Computed values

When BaAgSb (P63/mmc) is calculated with DFT (r2SCAN), the shear modulus (Hill average) is 28.64 GPa, the Young's modulus (Hill average) is 70.48 GPa, the elastic constant C11 is 100.8 GPa, the elastic constant C12 is 31.68 GPa, the elastic constant C13 is 22.30 GPa and the elastic constant C33 is 56.50 GPa. We ran hybrid DFT (HSE06) on SiGeS$_{4}$ (I$\bar{4}$, #82) (1/1 superlattice) and found that its calculated band gap is 3.7 eV. When ReMoS2SeTe (P3m1) (1 + 1 superlattice) is calculated with r2SCAN+D3(BJ), the formation energy is -0.5 eV per atom. We ran DFT (PBEsol) on LaKF$_{4}$ (P4/mmm, #123) and found that its calculated band gap is 6.6 eV. When ZnSnTe2 (P-3m1) (3 + 3 superlattice) is calculated with SG4, the volume is 26 Å³ per atom. We ran PET-OMAD-S (machine-learned potential) on TaNbAl$_{6}$ (P4/mmm, #123) (1/1 superlattice) and found that its formation energy is -0.4 eV per atom. When Nb$_{6}$TlIn (Pm$\bar{3}$, #200) (1/1 superlattice) is calculated with hybrid DFT (HSE06), the calculated band gap is 0.0 eV. When Mn$_{2}$CoNiSi$_{2}$ (P2$_{1}$/c, #14) (2/2 superlattice) is calculated with hybrid DFT (HSE06), the magnetic moment is 1.2 μB per atom. When Cd$_{2}$ZnHgS$_{4}$ (Pm, #6) (1/1 superlattice) is calculated with mBJ, the electron effective mass is 0.22 electron masses. We ran MS-PBEl on TiAlRu (Pmmm, #47) (1/1 superlattice) and found that its volume is 15 Å³ per atom. We ran DFT (PBEsol) on CuAgSc$_{2}$S$_{4}$ (P222$_{1}$, #17) (2/2 superlattice) and found that its formation energy is -1.1 eV per atom. When Nb$_{4}$Se$_{3}$S$_{3}$ (P$\bar{1}$, #2) (2/2 superlattice) is calculated with r2SCAN+D3(BJ) (remark: doubtful: it includes the strain energy of another functional's geometry), the formation energy is -1.2 eV per atom. When FeCo4ZnGa2 (P4/mmm) is calculated with vdW-DF2 (remark: doubtful: it includes the strain energy of another functional's geometry), the formation energy is 0.0 eV per atom. We ran HSE12s on Hf$_{6}$PtPd (Pm$\bar{3}$, #200) and found that its volume is 20 Å³ per atom. When PbSnSe$_{2}$ (R3m, #160) is calculated with DFT (PBEsol) (remark: doubtful: the gap is so narrow that the bands may be inverted), the hole mass (harmonic mean over directions) is 0.213 m_e. When ZrCuGa (P6$_{3}$/mmc, #194) is calculated with MACE-MPA-0 (machine-learned potential), the volume is 17 Å³ per atom. When YNi$_{2}$SiGe (P4/nmm, #129) (1/1 superlattice) is calculated with DFT (LDA), the density of states within about 0.4 eV of the Fermi level is 0.534 states/eV per atom. When Sc$_{3}$Sb$_{2}$Te (P$\bar{3}$m1, #164) is calculated with DFT (r2SCAN), the volume is 26 Å³ per atom. When Nb$_{4}$Cr$_{2}$IrRh (P4/mmm, #123) (1/1 superlattice) is calculated with DFT (r2SCAN), the density of states within about 0.4 eV of the Fermi level is 0.712 states/eV per atom. We ran DFT (LDA) on beta-divanadium nitride (P$\bar{3}$1m, #162) and found that its calculated band gap is 0.0 eV. We ran DD-r2SCANH on LaYZn2As2O2 (P21/m) (2 + 2 superlattice) and found that its median energy of the optical transitions is 4.950 eV. We ran DFT (r2SCAN) on NbVReMoB4 (Amm2) (2 + 2 superlattice) and found that its volume is 10 Å³ per atom. When Cu$_{2}$TlInSe$_{4}$ (I$\bar{4}$, #82) (1/1 superlattice) is calculated with DFT (LDA) (remark: doubtful: it includes the strain energy of another functional's geometry), the formation energy is -0.3 eV per atom. When PuGa2 (P6/mmm) is calculated with PBEsol+SOC, the magnetic moment is 1.7 μB per atom.